First-principles data

B₁₂Sc (space group Fm3̄m), pressure: 6 GPa by WC → calculated electronic band gap 0.0 eV [experiment: B12Sc (phase not stated) at ambient pressure: band gap 0 eV (a metal, no gap)]
C₂TcU (space group Pnma) by HSE06 → calculated electronic band gap 0.0 eV
H₅RhSr₂ (space group I4mm) by PBE0 → calculated Eg^dir 1.903 eV
ordered Ba₀.₂₅Ca₀.₇₅O (space group Pm3̄m) by WC → K0 99 GPa
Hf₂Se₈TiZr (space group P2) by r²SCAN+D3(BJ) → minimum distance from Ti to its nearest neighbors 2.576 angstrom, longest Ti bond length in the first coordination shell 2.590 angstrom
ordered BeS₀.₅Te₀.₅ (space group I4̄2d) by GW (G0W0 from HSE06) → calculated Eg^dir 3.536 eV
AgMg₃RhY₃Zn (space group P6̄) by LAK → calculated electronic band gap 0.0 eV
P₃Y₂Zr (space group P3̄m1) by MACE-MPA-0 (machine-learned potential) → lowest ω_opt(Γ) (< 0 if imaginary) 109.3 1/cm
I2Br (space group C2), +0.5% uniaxial strain along [100] by rev-vdW-DF2 → me* 0.69 m_e
Fe₃V (space group I4/mmm) by r2SCAN (remark: doubtful) → ΔEf 0.0 eV per atom
AlInLa₂O₆ (space group R3̄) by vdW-DF-cx → me* 0.64 m_e
Al4NP2As (space group Pmm2) by r2SCAN → density 3.000 g cm⁻³, mean nearest-neighbour distance 2.153 angstrom, unit-cell edge length a 3.697 angstrom, lattice parameter b 7.522 angstrom, c 5.152 angstrom, average first-shell bond length around the Al site 2.217 angstrom
L12 PdCu3 (space group Pm-3m), -2% uniaxial strain along [001] by PBEsol → density of states within about 0.2 eV of the Fermi energy 0.378 states/eV per atom, mean magnitude of the group velocity on the Fermi surface 6.957 10⁵ m/s, E_strain 1.521 meV atom⁻¹, uniaxial stress (tension positive) -1.796 GPa
B₂GaLuO₆ (space group R3̄), +3% biaxial strain in (0001), no Poisson relaxation by HSE06 → calculated electronic band gap 6.2 eV
Al₂GeP₄Sn (space group Amm2), Amm2-type order, 100% pairs of dissimilar atoms by OFR2 (remark: doubtful: it includes the strain energy of another functional's geometry) → ΔEf -0.2 eV per atom
GaBPAs (space group R3m), -1.2% biaxial strain in the (0001) plane by PET-MAD-S 1.6 (machine-learned potential) → atomic volume 16 Å³/atom